{"compound": "Ti2AlN", "space_group": "#194", "system": "vacancy-mediated tantalum diffusion, on the Al sublattice, in a pair with one Al vacancy", "method": "PBEsol on r2SCAN geometries", "remark": "the same calculation in r2SCAN missed its lab check; diffusion in real samples may be far faster", "activation energy of diffusion with equilibrium vacancies, referenced to bulk Al [eV]": 4.07}
{"compound": "niobium nitride (NbN)", "space_group": "#187", "system": "vacancy-mediated cadmium diffusion, substitutional on the N site, paired with a N vacancy, chemical potentials limited by the elemental phases or spontaneous vacancy formation, competing compounds neglected", "method": "r²SCAN", "remark": "this method missed its lab check; an upper bound; a structure wasn't relaxed in its final electronic state; diffusion in real samples may be far faster", "E_a for diffusion, equilibrium c_v, Nb-rich [eV]": 4.29, "E_a for diffusion, equilibrium c_v, N-rich [eV]": 6.94}
{"compound": "rhodium silicide (RhSi)", "space_group": "#62", "system": "vacancy-mediated copper diffusion, Si sublattice, paired with V_Si, lattice parameters b < a < c, rich limits at the elemental references or the onset of spontaneous vacancy formation, other compounds not considered", "method": "RPBE on r2SCAN geometries", "remark": "the same calculation in r2SCAN missed its lab check; diffusion in real samples may be far faster", "E_a for diffusion, equilibrium c_v, Rh-rich [eV]": 1.53, "E_a for diffusion, equilibrium c_v, Si-rich [eV]": 3.11}
{"compound": "RuTi", "space_group": "#221", "system": "vacancy-mediated rhodium diffusion, Rh_Ti + V_Ti start, lowest-energy pair with Rh on the Ru site, rich limits from the elemental phases or spontaneous vacancy formation, competing phases ignored", "method": "r²SCAN", "remark": "this method missed its lab check; an upper bound; diffusion in real samples may be far faster", "E_a for diffusion, equilibrium c_v, Ru-rich [eV]": 4.70, "E_a for diffusion, equilibrium c_v, Ti-rich [eV]": 6.39}
{"compound": "Re", "space_group": "P63/mmc", "system": "Be migration by the vacancy mechanism, on Re's site, paired with a vacancy of Re", "method": "RPBE on r2SCAN geometries", "remark": "the same calculation in r2SCAN missed its lab check on differences between solutes", "Q with thermal equilibrium vacancies [eV]": 4.42, "extrinsic diffusion activation energy (fixed vacancy concentration) [eV]": 1.29}
{"compound": "titanium trialuminide (TiAl3)", "space_group": "#139", "system": "vacancy-mediated niobium diffusion, Nb_Al + V_Al start, lowest-energy pair with Nb on the Ti site, rich limits from the elemental phases or spontaneous vacancy formation, competing phases ignored", "method": "RPBE on r2SCAN geometries", "remark": "the same calculation in r2SCAN missed its lab check; diffusion in real samples may be far faster", "E_a for diffusion, equilibrium c_v, Ti-rich [eV]": 2.73, "E_a for diffusion, equilibrium c_v, Al-rich [eV]": 3.25}
{"compound": "ScAl", "space_group": "#221", "system": "vacancy-mediated copper diffusion, substitutional on the Sc site, paired with a Sc vacancy, chemical potentials limited by the elemental phases or spontaneous vacancy formation, competing compounds neglected", "method": "PBEsol on r2SCAN geometries", "remark": "the same calculation in r2SCAN missed its lab check; the whole cell distorts, so it may depend on the cell's size; may not be converged with the cell's size; an upper bound; diffusion in real samples may be far faster", "E_a for diffusion, equilibrium c_v, Sc-rich [eV]": 2.88, "E_a for diffusion, equilibrium c_v, Al-rich [eV]": 1.94}
{"compound": "zirconium carbide (ZrC)", "space_group": "#225", "system": "vacancy-mediated iron diffusion, substitutional on the C site, paired with a C vacancy, chemical potentials limited by the elemental phases or spontaneous vacancy formation, competing compounds neglected", "method": "optB86b-vdW on r2SCAN geometries", "remark": "the same calculation in r2SCAN missed its lab check; diffusion in real samples may be far faster", "E_a for diffusion, equilibrium c_v, Zr-rich [eV]": 1.82, "E_a for diffusion, equilibrium c_v, C-rich [eV]": 3.00}
{"compound": "gold (Au)", "space_group": "#225", "system": "vacancy-mediated rhodium diffusion, on the Au sublattice, in a pair with one Au vacancy", "method": "RPBE on r2SCAN geometries", "remark": "the same calculation in r2SCAN missed its lab check on differences between solutes", "Q with thermal equilibrium vacancies [eV]": 1.57, "extrinsic diffusion activation energy (fixed vacancy concentration) [eV]": 1.29}
{"compound": "hafnium carbide (HfC)", "space_group": "#225", "system": "vacancy-mediated rhenium diffusion, substitutional on the Hf site, paired with a Hf vacancy, chemical potentials limited by the elemental phases or spontaneous vacancy formation, competing compounds neglected", "method": "optB86b-vdW on r2SCAN geometries", "remark": "the same calculation in r2SCAN missed its lab check; a lower path may be missing; diffusion in real samples may be far faster", "E_a for diffusion, equilibrium c_v, Hf-rich [eV]": 12.52, "E_a for diffusion, equilibrium c_v, C-rich [eV]": 11.10}
{"compound": "molybdenum monocarbide (MoC)", "space_group": "#187", "system": "vacancy-mediated zinc diffusion, substitutional on the Mo site, paired with a Mo vacancy, chemical potentials limited by the elemental phases or spontaneous vacancy formation, competing compounds neglected", "method": "optB86b-vdW on r2SCAN geometries", "remark": "the same calculation in r2SCAN missed its lab check; diffusion in real samples may be far faster", "E_a for diffusion, equilibrium c_v, Mo-rich [eV]": 8.41, "E_a for diffusion, equilibrium c_v, C-rich [eV]": 7.96}
{"compound": "Ru2Al3", "space_group": "I4/mmm", "system": "Pd migration by the vacancy mechanism, starting from Pd on Al's site and a vacancy of Al, whose lowest pair has Pd moved to Ru's site, rich limits set by the pure elements or spontaneous vacancies, ignoring other compounds", "method": "PBEsol on r2SCAN geometries", "remark": "the same calculation in r2SCAN missed its lab check; an upper bound; diffusion in real samples may be far faster", "E_a for diffusion, equilibrium c_v, Ru-rich [eV]": 2.82, "E_a for diffusion, equilibrium c_v, Al-rich [eV]": 3.94}
{"compound": "cobalt disilicide (CoSi2)", "space_group": "#225", "system": "vacancy-mediated indium diffusion, substitutional on the Si site, paired with a Si vacancy, chemical potentials limited by the elemental phases or spontaneous vacancy formation, competing compounds neglected", "method": "PBEsol on r2SCAN geometries", "remark": "the same calculation in r2SCAN missed its lab check; may not be converged with the cell's size; diffusion in real samples may be far faster", "E_a for diffusion, equilibrium c_v, Co-rich [eV]": 2.60, "E_a for diffusion, equilibrium c_v, Si-rich [eV]": 3.47}
{"compound": "Ti2AlC", "space_group": "P63/mmc", "system": "W migration by the vacancy mechanism, starting from W on Al's site and a vacancy of Al, whose lowest pair has W moved to Ti's site", "method": "r²SCAN", "remark": "this method missed its lab check; diffusion in real samples may be far faster", "activation energy of diffusion with equilibrium vacancies, referenced to bulk Al [eV]": 3.85}
{"compound": "titanium silicon carbide (Ti3SiC2)", "space_group": "#194", "system": "vacancy-mediated osmium diffusion, on the Si sublattice, in a pair with one Si vacancy", "method": "RPBE on r2SCAN geometries", "remark": "the same calculation in r2SCAN missed its lab check; diffusion in real samples may be far faster", "activation energy of diffusion with equilibrium vacancies, referenced to bulk Si [eV]": 2.68}
{"compound": "vanadium aluminum carbide (V2AlC)", "space_group": "#194", "system": "vacancy-mediated titanium diffusion, on the Al sublattice, in a pair with one Al vacancy", "method": "RPBE on r2SCAN geometries", "remark": "the same calculation in r2SCAN missed its lab check; diffusion in real samples may be far faster", "activation energy of diffusion with equilibrium vacancies, referenced to bulk Al [eV]": 3.67}
{"compound": "iridium (Ir)", "space_group": "#225", "system": "vacancy-mediated yttrium diffusion, on the Ir sublattice, in a pair with one Ir vacancy", "method": "r²SCAN", "remark": "this method missed its lab check on differences between solutes", "Q with thermal equilibrium vacancies [eV]": 3.69, "extrinsic diffusion activation energy (fixed vacancy concentration) [eV]": 2.03}
{"compound": "tantalum nitride (TaN)", "space_group": "#189", "system": "vacancy-mediated osmium diffusion, substitutional on the Ta site, paired with a Ta vacancy, chemical potentials limited by the elemental phases or spontaneous vacancy formation, competing compounds neglected", "method": "PBEsol on r2SCAN geometries", "remark": "the same calculation in r2SCAN missed its lab check; may not be converged with the cell's size; diffusion in real samples may be far faster", "E_a for diffusion, equilibrium c_v, Ta-rich [eV]": 6.41, "E_a for diffusion, equilibrium c_v, N-rich [eV]": 3.73}
{"compound": "zirconium disilicide (ZrSi2)", "space_group": "#63", "system": "vacancy-mediated nickel diffusion, Si-site substitution with a V_Si partner, c < a < b setting, rich conditions bounded by elemental references or zero vacancy formation energy, other phases neglected", "method": "r²SCAN", "remark": "this method missed its lab check; diffusion in real samples may be far faster", "E_a for diffusion, equilibrium c_v, Zr-rich [eV]": 1.41, "E_a for diffusion, equilibrium c_v, Si-rich [eV]": 2.20}
{"compound": "dimolybdenum carbide (Mo2C)", "space_group": "#60", "system": "vacancy-mediated iridium diffusion, Mo-site substitution plus Mo vacancy, a < c < b cell convention, element-rich limits at the elemental phases or spontaneous vacancy onset, ignoring other compounds", "method": "r²SCAN", "remark": "this method missed its lab check; diffusion in real samples may be far faster", "E_a for diffusion, equilibrium c_v, Mo-rich [eV]": 4.72, "E_a for diffusion, equilibrium c_v, C-rich [eV]": 4.46}
{"compound": "tungsten carbide (WC)", "space_group": "#187", "system": "vacancy-mediated rhodium diffusion, substitutional on the W site, paired with a W vacancy, chemical potentials limited by the elemental phases or spontaneous vacancy formation, competing compounds neglected", "method": "RPBE on r2SCAN geometries", "remark": "the same calculation in r2SCAN missed its lab check; diffusion in real samples may be far faster", "E_a for diffusion, equilibrium c_v, W-rich [eV]": 9.28, "E_a for diffusion, equilibrium c_v, C-rich [eV]": 8.87}
{"compound": "tungsten (W)", "space_group": "#223", "system": "vacancy-mediated chromium diffusion, on the W sublattice, in a pair with one W vacancy", "method": "r²SCAN", "remark": "this method missed its lab check on differences between solutes", "Q with thermal equilibrium vacancies [eV]": 6.62, "extrinsic diffusion activation energy (fixed vacancy concentration) [eV]": 2.85}
{"compound": "ruthenium aluminide (RuAl)", "space_group": "#221", "system": "vacancy-mediated rhodium diffusion, substitutional on the Ru site, paired with a Ru vacancy, chemical potentials limited by the elemental phases or spontaneous vacancy formation, competing compounds neglected", "method": "r²SCAN", "remark": "this method missed its lab check; diffusion in real samples may be far faster", "E_a for diffusion, equilibrium c_v, Ru-rich [eV]": 3.90, "E_a for diffusion, equilibrium c_v, Al-rich [eV]": 2.48}
{"compound": "titanium carbide (TiC)", "space_group": "#225", "system": "vacancy-mediated palladium diffusion, substitutional on the C site, paired with a C vacancy, chemical potentials limited by the elemental phases or spontaneous vacancy formation, competing compounds neglected", "method": "optB86b-vdW on r2SCAN geometries", "remark": "the same calculation in r2SCAN missed its lab check; diffusion in real samples may be far faster", "E_a for diffusion, equilibrium c_v, Ti-rich [eV]": 2.58, "E_a for diffusion, equilibrium c_v, C-rich [eV]": 3.45}